{"compound": "Y₄PtGe₈", "space_group": "Pmm2", "method": "DFT-r2SCAN", "CIE 1976 lightness": 76, "redness (a*)": 0.00, "color parameter b*": 1, "chroma C*": 1}
{"compound": "Y2NiZn5", "space_group": "Cmcm", "method": "DFT-r2SCAN", "CIE 1976 lightness": 84, "redness (a*)": -2, "color parameter b*": 9, "chroma C*": 9}